Calculated properties

Formula	Space group	System	Theory	Remark	Result
Sc3As4	I-43d	-	r²SCAN	-	DOS near E_F (about ±0.4 eV) 0.620 states/eV per atom
Mg4Pd3Cu	Cmcm, No. 63	-	r2SCAN+D3(BJ)+SOC	-	DOS near E_F (about ±0.4 eV) 0.340 states/eV per atom
Zr3CrSe8	P-3m1, No. 164	-	r2SCAN+rVV10	-	DOS near E_F (about ±0.4 eV) 0.340 states/eV per atom; electron spin polarization in an energy window around E_F 33.79 %; maximum local spin moment 3.011 Bohr magnetons
ordered NbMo2.5W2.5	P2/c, No. 13	(001)-plane biaxial strain: +1%	r²SCAN	-	DOS near E_F (about ±0.4 eV) 0.465 states/eV per atom; E_strain 5.248 meV/atom; mean in-plane stress (negative in compression) 5.216 GPa
WMo2CrC4	Cm	-	r²SCAN	-	DOS near E_F (about ±0.4 eV) 0.239 states/eV per atom; E − E(Pmm2 order, 44% unlike pairs) 3.147 meV/atom
ordered Hf0.25Zr0.25Ti0.5NiSi	Cm, No. 8	uniaxially strained by +1.6% along [100]	PBEsol	-	DOS near E_F (about ±0.4 eV) 0.701 states/eV per atom; E_strain 0.618 meV/atom; σ (uniaxial, tension positive) 1.215 GPa
YMnRh2	Pmmm	-	PBEsol	-	DOS near E_F (about ±0.4 eV) 0.552 states/eV per atom; maximum local spin moment 3.698 Bohr magnetons
Ni2N (dinickel nitride)	Pbcn, No. 60	cell parameters taken from Mn2N	PBEsol	-	DOS near E_F (about ±0.4 eV) 0.922 states/eV per atom
Ta2NiSi3	Fmmm, No. 69	cell parameters taken from Zr2NiSi3	r²SCAN	-	DOS near E_F (about ±0.4 eV) 0.529 states/eV per atom
IrMn	P4/mmm	-	r²SCAN	-	DOS near E_F (about ±0.4 eV) 1.107 states/eV per atom; maximum local spin moment 3.450 Bohr magnetons
YWO4	I41/a, No. 88	at p = 12 GPa	optB88-vdW	-	DOS near E_F (about ±0.4 eV) 0.627 states/eV per atom
Ti2NbCo6Ni3	R3m, No. 160	(11-20)-plane biaxial strain: +1%	HSE06	doubtful: the average over energy may be far from the value at the Fermi level itself, and can even change the other way	DOS near E_F (about ±0.4 eV) 0.483 states/eV per atom
ordered CaMg0.25Zn0.75Ge	Imm2, No. 44	-	HSE06	-	DOS near E_F (about ±0.4 eV) 0.085 states/eV per atom
TaCoIrAl5	P1, No. 1	-	OFR2	-	DOS near E_F (about ±0.4 eV) 0.466 states/eV per atom
Nb5Si3 (pentaniobium trisilicide)	I4/mcm, No. 140	(110)-plane biaxial strain: -2.4%	HSE06	-	DOS near E_F (about ±0.4 eV) 0.322 states/eV per atom
Bi4Se3	R-3m, No. 166	cell parameters taken from Sb4Se3	r2SCAN+D3(BJ)	-	DOS near E_F (about ±0.4 eV) 0.150 states/eV per atom
ordered Hf0.25Zr0.25Ti0.5Si2	Pm, No. 6	-	PBEsol	-	DOS near E_F (about ±0.4 eV) 0.282 states/eV per atom
La2Fe4RhB4	Fmmm, No. 69	-	PBEsol	-	DOS near E_F (about ±0.4 eV) 0.730 states/eV per atom; electron spin polarization in an energy window around E_F -40.04 %; maximum local spin moment 1.190 Bohr magnetons
Fe2NiB	Pnma, No. 62	+1.5% [001]/[100] shear strain	LDA	-	DOS near E_F (about ±0.4 eV) 0.783 states/eV per atom; electron spin polarization in an energy window around E_F -27.56 %; maximum local spin moment 2.062 Bohr magnetons
CrHgO2	R-3m, No. 166	moments alternating up-down-up-down	LDA	-	DOS near E_F (about ±0.4 eV) 0.682 states/eV per atom; maximum local spin moment 2.092 Bohr magnetons; total energy with respect to the solution started from parallel spins 64.38 meV per Cr atom
TiFeB2	P21/c, No. 14	-	OFR2	-	DOS near E_F (about ±0.4 eV) 0.532 states/eV per atom; electron spin polarization in an energy window around E_F -14.18 %; maximum local spin moment 1.899 Bohr magnetons
AgSbAs	P213, No. 198	at p = 1 GPa	LDA+SOC	-	DOS near E_F (about ±0.4 eV) 0.461 states/eV per atom
As2WTe3	P-3m1, No. 164	cell parameters taken from As2SbTe3	MS0	-	DOS near E_F (about ±0.4 eV) 0.649 states/eV per atom
IrRh2Pt12	I4/m, No. 87	-	OFR2	-	DOS near E_F (about ±0.4 eV) 1.516 states/eV per atom